Calculated properties

Q: What does rev-vdW-DF2 give for dissociation of adsorbed C₂H₂ into 2 adsorbed CH on Rh(211) (remark: this method missed its lab check; a much lower path may exist)?
A: The Ea from the adsorbed reactant is 1.20 eV and the TS energy vs. gas-phase reactant is -1.95 eV.

Q: What does rev-vdW-DF2 give for CH₃CH(CH)NCHCNC(CH₂)CH₂(a) → CH₃CH(C)NCHCNC(CH₂)CH₂(a) + H(a) on the Ni(111) facet (remark: this method missed its lab check)?
A: The Ea from the adsorbed reactant is 0.58 eV.

Q: What does optB88-vdW//rev-vdW-DF2 give for the reaction HF* → F* + H* on Si/Ti-terminated Ti5Si3(0001) (remark: the same calculation in rev-vdW-DF2 missed its lab check; the program warned about an electronic state)?
A: The Ea from the adsorbed reactant is 0.02 eV and the TS energy vs. gas-phase reactant is -0.53 eV.

Task: estimate the r2SCAN+rVV10//rev-vdW-DF2 result for transfer of one H atom from adsorbed cyclo[CH₂CH₂CH₂CH₂CHCH] to the surface, giving cyclo[CH₂CH₂CH₂CHCHCH]*, on the aluminum-terminated (100) facet of RuAl (remark: the same calculation in rev-vdW-DF2 missed its lab check).
Answer: Ea from the adsorbed reactant 0.83 eV and TS energy vs. gas-phase reactant 0.15 eV

Task: estimate the r2SCAN+rVV10//rev-vdW-DF2 result for Ru(CH₂CHCHCH₂)(CO)₂(ads) → Ru(CO)₂(ads) + CH₂CHCHCH₂(ads) on Ru(0001) (remark: the same calculation in rev-vdW-DF2 missed its lab check; the saddle has no imaginary mode on a rigid slab).
Answer: Ea from the adsorbed reactant 0.24 eV

Q: What does r2SCAN+rVV10//rev-vdW-DF2 give for SiHI₂(ads) → SiHI(ads) + I(ads) on Si-terminated NiSi₂(111) (remark: the same calculation in rev-vdW-DF2 missed its lab check)?
A: The Ea from the adsorbed reactant is 0.67 eV.

Task: estimate the optB88-vdW//rev-vdW-DF2 result for the reaction SiI2CH3* → CH3* + SiI2* on Si-terminated C49-TiSi2(021) (axes a < c < b) (remark: the same calculation in rev-vdW-DF2 missed its lab check; further bonds break past the saddle).
Answer: Ea from the adsorbed reactant 1.68 eV

Task: estimate the rev-vdW-DF2 result for the reaction CHOH* → COH* + H* on Mo(111) (remark: this method missed its lab check).
Answer: Ea from the adsorbed reactant 0.35 eV

Task: estimate the RPBE//rev-vdW-DF2 result for the reaction Al(CH3)(Cp)* → Al(CH3)* + (Cp)* on Al/Co-terminated CoAl(110) (remark: may include the slab's own magnetism).
Answer: Ea from the adsorbed reactant 0.38 eV

Q: What does r2SCAN+rVV10//rev-vdW-DF2 give for the reaction Al(N(CH3)2)3Cl* → Al(N(CH3)2)2Cl* + N(CH3)2* on Al-terminated θ-CuAl2(001) (remark: the same calculation in rev-vdW-DF2 missed its lab check)?
A: The Ea from the adsorbed reactant is 0.61 eV.

Q: What does r2SCAN+rVV10//rev-vdW-DF2 give for the reaction SiF2I* → SiF2* + I* on Ni/Si-terminated NiSi(010) (axes b < a < c) (remark: the same calculation in rev-vdW-DF2 missed its lab check)?
A: The Ea from the adsorbed reactant is 0.19 eV.

Task: estimate the optB88-vdW//rev-vdW-DF2 result for NH₃(a) → NH₂(a) + H(a) on the Ir(111) facet (remark: the same calculation in rev-vdW-DF2 missed its lab check).
Answer: Ea from the adsorbed reactant 1.33 eV and TS energy vs. gas-phase reactant 0.05 eV